DFT results

Task: estimate the PET-OMat-S (machine-learned potential) result for an Al atom occupying a Si lattice site (site 1 of 4) in Ti3IrSi4 (space group Pm, #6) (1-in-16 replacement).
Answer: substitutional energy 0.6 eV

Task: estimate the PBE result for a P atom occupying a Te lattice site (site 1 of 6) in a sheet of BiSb3Te6 (1-in-12 replacement).
Answer: substitutional energy 1.2 eV

Q: What does MACE-MPA-0 (machine-learned potential) give for a Sb atom occupying a Si lattice site in orthorhombic MgSiN2 (1-in-8 replacement)?
A: The substitutional energy is 4.7 eV.

Task: estimate the PET-MAD-S 1.6 (machine-learned potential) result for a Pb atom occupying a Bi lattice site in La2BiO2 (space group I4/mmm, #139) (1-in-5 replacement).
Answer: substitutional energy 0.4 eV

Q: What does PBE give for an I atom occupying a Te lattice site (3-fold site) in a sheet of GeBi2Te4 (1-in-16 replacement)?
A: The substitutional energy is 0.2 eV.

Task: estimate the PBE+D3(BJ) result for a Pb atom occupying a Ga lattice site in zinc blende GaSb (space group F-43m, #216) (1-in-16 replacement) (remark: doubtful: it includes the strain energy of another functional's geometry).
Answer: substitutional energy 0.9 eV

Task: estimate the LDA result for a Ni atom occupying a Co lattice site in Co2Cu (space group P-3m1, #164) (1-in-18 replacement) (remark: doubtful: it includes the strain energy of another functional's geometry).
Answer: substitutional energy 0.0 eV

Q: What does WC give for a Sn atom occupying a Sb lattice site in In3P2Sb (space group P3m1, #156) (1-in-4 replacement) (remark: doubtful: it includes the strain energy of another functional's geometry)?
A: The substitutional energy is 0.4 eV.

Task: estimate the r²SCAN result for O substituting for F in CaF2 (space group Fm-3m) (1 in 32).
Answer: substitutional energy 5.0 eV

Task: estimate the r²SCAN result for an As atom occupying a Si lattice site (next to 4 Sn) in ordered Sn0.5Ge0.25Si0.25 (space group P3m1, #156) (1-in-8 replacement).
Answer: substitutional energy 0.0 eV

Task: estimate the PBE+D3(BJ) result for an As atom occupying a S lattice site in ordered In0.75Ga0.25Se0.75S0.25 (space group P3m1, #156) (1-in-4 replacement).
Answer: substitutional energy 1.8 eV

Q: What does PBEsol give for a Zr atom occupying a Ti lattice site in ordered Ba0.5Sr0.5TiO3 (space group Amm2, #38) (1-in-6 replacement)?
A: The substitutional energy is -0.5 eV.